## trimethylindium adsorbed on clean ZrN(100), adsorbed as the whole molecule, 0.73 per square nanometre
vdW-DF2 results
remark: at best metastable, as a reacted form is lower in r2SCAN+rVV10
shortest bond from adsorbate In to surface N: 2.46 Å